monoclinic Ag2NiMnO4 (P2/c, no. 13) / r2SCAN+U / bulk modulus K: 152 GPa
monoclinic Tl5Hg2Te5 (C2/m, no. 12) / r2SCAN+rVV10 / volume: 34 Å³/atom
orthorhombic CaYO(BO3) (Pnma, no. 62) / r2SCAN meta-GGA / rigidity modulus: 50 GPa / elastic modulus: 129 GPa
K2ZnTiO4 (Pca21) / HSE06 hybrid DFT / volume: 16 Å³/atom